Q: What does r2SCAN+SOC give for Cd substituting for Zr (6-fold site) in Zr3AlC2 MAX phase [P63/mmc] (1 in 18)?
A: The electronic DOS in a window of about ±0.4 eV centered on the Fermi energy is 0.294 states/eV per atom.

Q: What does optPBE-vdW give for the neutral V(Rh) defect (4-fold site) in ScRh6As4 [P-6m2, No. 187] (periodic cell with 33 atoms)?
A: The electronic DOS in a window of about ±0.4 eV centered on the Fermi energy is 0.528 states/eV per atom.

Task: estimate the rev-vdW-DF2 result for the neutral H(i) defect in Cu4Al3 [R-3, No. 148] (periodic cell with 28 atoms).
Answer: electronic DOS in a window of about ±0.4 eV centered on the Fermi energy 0.222 states/eV per atom

Task: estimate the HSE06 hybrid DFT result for the neutral Sc(i) defect in Sc3Si5 [P31m, No. 157] (periodic cell with 24 atoms) (remark: doubtful: the average over energy may be far from the value at the Fermi level itself, and can even change the other way).
Answer: electronic DOS in a window of about ±0.4 eV centered on the Fermi energy 0.330 states/eV per atom

Task: estimate the rev-vdW-DF2 result for ZnNi2Se4 [I41/amd, No. 141].
Answer: electronic DOS in a window of about ±0.4 eV centered on the Fermi energy 0.624 states/eV per atom

Task: estimate the DFT-LDA result for a neutral Al interstitial in YAlSn2 [P4/mmm] (32-atom cell).
Answer: electronic DOS in a window of about ±0.4 eV centered on the Fermi energy 0.404 states/eV per atom

Task: estimate the MS-B86bl result for the Al(Ga) defect in YPd5Ga [P4/mmm, No. 123] (1/4 substitution).
Answer: electronic DOS in a window of about ±0.4 eV centered on the Fermi energy 0.482 states/eV per atom

Q: What does HSE06 hybrid DFT give for the Mg(Ca) defect in BaCaAg2Zn2 [C2/m, No. 12] (1/4 substitution)?
A: The electronic DOS in a window of about ±0.4 eV centered on the Fermi energy is 0.501 states/eV per atom.

Q: What does optB88-vdW give for In2Au4BiSb [Amm2, No. 38]?
A: The electronic DOS in a window of about ±0.4 eV centered on the Fermi energy is 0.387 states/eV per atom.

Q: What does r2SCAN meta-GGA give for the neutral Ga(Hf) defect in Hf3Co2Ga4 [P3, No. 143] (periodic cell with 27 atoms)?
A: The electronic DOS in a window of about ±0.4 eV centered on the Fermi energy is 0.483 states/eV per atom.

Task: estimate the HSE06 hybrid DFT result for ZrV3Mo2N6 [P3m1, No. 156].
Answer: electronic DOS in a window of about ±0.4 eV centered on the Fermi energy 0.392 states/eV per atom

Task: estimate the r2SCAN meta-GGA result for In substituting for Ge in TiMoSiGe [Pmm2] (1 in 8).
Answer: electronic DOS in a window of about ±0.4 eV centered on the Fermi energy 0.628 states/eV per atom